compound  symmetry  case  method  remark  result
monoclinic ZrO2  P21/c  Cl on O's site next to Y on Zr's site, charge +1, spin 1/2, on the O site with 3 Zr at a mean 2.09 Å, about C1 symmetry, nucleus: O with 4 Zr at 2.17 to 2.28 Å, 2.82 Å from the atom with the most spin  hybrid DFT (HSE06)  this charge is never the stable one  ¹⁷O principal hyperfine coupling constant (smallest in magnitude) -0.65 MHz; intermediate-magnitude principal value of the ¹⁷O hyperfine tensor -0.71 MHz; ¹⁷O A-tensor eigenvalue of largest magnitude -12.6 MHz; core correction A1c to the ¹⁷O Fermi-contact hyperfine coupling 3.11 MHz
free-standing HfO2 slab (parent phase: monoclinic P21/c, orientation: (111), cation layers: 6)  -  bare, doped with 2 N for O and 1 O vacancy per 49 Å² cell, dopants in the middle layers  r²SCAN+rVV10  not checked against measurements  change in bond vectors far from the dopant atoms (mean) 0.04 Å
α-cristobalite SiO2(101) with 4.9 single silanols per nm²  -  reaction OH* + tBuOH → OtBu* + H2O (surface group's replacement), 1.63 nm² cell  r²SCAN+rVV10  -  vacuum-referenced highest occupied level of the reacted slab once any volatile product has desorbed -7.38 eV; E_LUMO of the reacted slab vs. vacuum (any gas-phase product removed) -1.30 eV; outward dipole of the supercell after the reaction and removal of any gaseous by-product, minus that of the pre-reaction surface 0.27 e Å
Cu(acac)2 adsorbed on Al-terminated θ-CuAl2(001) precovered with 5.5 CH3 per nm²  -  1.83 nm² cell, acac: acetylacetonate  rev-vdW-DF2  this method missed its lab check on clean surfaces; a bond is so stretched that an adsorbate may be little more than its pieces; the layer rearranges into a higher form than its reference, and a lower one may exist; an adsorbed state may be short-lived; the surface itself rearranges; it may split as it lands; the clean surface was searched harder than the layer  adsorption energy difference from the bare surface (positive if weaker) 1.20 eV
diffusion of the interstitial H along the Σ9 (221)[1-10] symmetric tilt grain boundary in fluorite CoSi2  -  -  DFT (r2SCAN)  not checked against measurements  migration barrier along [1-10] 0.65 eV; migration barrier along [11-4] 0.89 eV; migration barrier along the easiest direction, referenced to bulk 0.45 eV; migration barrier in the easiest direction minus the bulk's, plus the segregation energy -0.25 eV
adsorbed CH3I on the silicon-terminated (210) surface of HfSi (indexed with b < c < a)  -  -  RPBE//rev-vdW-DF2  the same calculation in rev-vdW-DF2 missed its lab check  adsorption energy E_ads (negative = bound) -0.41 eV; formation energy E_f with respect to gaseous CH4, HI and H2 0.32 eV
gaseous SbEtCl2  -  name: dichloro(ethyl)antimony  G0W0@ωB97X-D3(BJ)//ωB97X-D3(BJ)  -  IE of occupied level 1, numbered from the top with degenerate levels merged 9.6 eV
gas-phase protolysis SiH(N(CH3)2)(OH)2 + H2O → Si(N(CH3)2)(OH)3 + H2  -  -  transition-state theory with Eckart tunneling on PW6B95-D3(BJ)//ωB97X-D3(BJ)  the same calculation in ωB97M-V missed its lab check on rates  log10 of the high-pressure-limit rate constant (cm³ molecule⁻¹ s⁻¹) at 100 °C -31.4; log10 of the high-pressure-limit rate constant (cm³ molecule⁻¹ s⁻¹) at 200 °C -27.9; log10 of the high-pressure-limit rate constant (cm³ molecule⁻¹ s⁻¹) at 300 °C -25.6; log10 of the high-pressure-limit rate constant (cm³ molecule⁻¹ s⁻¹) at 400 °C -23.9